Simulation summary

Q: What does r²SCAN+rVV10 give for Sn₂TeSe in R3̄m?
A: The mass density is 6.33 g/cm^3, the energy of cohesion is 3.38 eV per atom and the DOS at E_F is 0.006 per eV per atom.

Task: estimate the DFT (r2SCAN) result for Sr₃Cu₄Tc₂O₅S₄ in C2/m.
Answer: magnetization M 0.0 μB/atom

Task: estimate the r²SCAN+rVV10 result for Sr₄Hf₃Si(BO₃)₈ in P1̄.
Answer: shear modulus μ 54 GPa and Young modulus 141 GPa

Task: estimate the DFT (r2SCAN) result for the (011̄) surface plane of Na₈Al₆HSi₆O₂₆Br in P1.
Answer: surface energy σ 1.1 J m-2